formula & case & method & remark & result \\
\hline
α-cristobalite SiO$_2$(101) surface with 4.9 single silanol groups per nm² & band of the twist of CH2 bonded to two C (the higher in wavenumber of 2 such; one mode per cell) at the reacting site after the step O-H* + Ir(MeCp)(chd) → O-Ir(chd)* + MeCpH (chd = 1,3-cyclohexadiene), 1.6 nm² surface cell & r2SCAN+rVV10 & such values missed their lab check in r2SCAN+rVV10; the product may have lower forms & harmonic normal-mode frequency 1259 1/cm \\
aminated monoclinic HfO2(001), with 3.8 bridging NH2 and 3.8 bridging OH per nm² & surface N atom (bonded to H and 2 Hf, and to Cl of the adsorbate; level with the adsorbate-free surface's top heavy atom) beside reacted Cl2 (split into Cl (on Hf) and Cl (on N)), coverage 0.95 per nm² & r2SCAN ΔSCF on r2SCAN+rVV10 geometries & its lab check passed, but had no case like this; the surface is metastable, as it has a lower form; other products may be lower & E$_B$(N 1s) (adsorbate-free surface E$_{vac}$ = 0, calibrated to one experimental line) 403.15 eV \\